Within transition-state theory on r2SCAN+rVV10, the reaction [C4H9S]* + Ru(EtCp)2 → EtCp* + [C4H9S]Ru(EtCp) (Ru(EtCp)2 = bis(ethylcyclopentadienyl)ruthenium) at a full inhibitor layer of butanethiol (bound by BuSH → C4H9S* + ½ H2; 5.3 per nm²) on W(110)-(2×1)-O (0.5 ML, threefold hollow sites) (1.70 nm² cell, gas at 10 Pa) (remark: not checked against measurements; an inhibitor lifts off the surface, over an unknown barrier; from a constrained structure, not a true saddle; the final products' energy is unknown; with estimated vibrations) is found to have a log10 of the net rate per site in s⁻¹ at 150 °C, for this reaction in the absence of competing ones of -74.8, a log10 of the net rate per site in s⁻¹ at 250 °C, for this reaction in the absence of competing ones of -60.7 and a log10 of the net rate per site in s⁻¹ at 350 °C, for this reaction in the absence of competing ones of -51.0.